{"compound": "zinc-blende GaAs", "system": "Sn replacing Ga neighboring the As vacancy, charge +1, spin 1/2, about Cs symmetry, nucleus: As with 4 Ga at 2.44 to 2.50 Å, 2.5 Å from the atom with the most spin", "method": "DD-PBE0 on HSE06 geometries", "remark": "this charge is never the stable one; the isotropic part lacks core polarization", "⁷⁵As isotropic hfcc [MHz]": 115, "⁷⁵As anisotropic hyperfine constant b (A∥ = a + 2b) [MHz]": 13.6}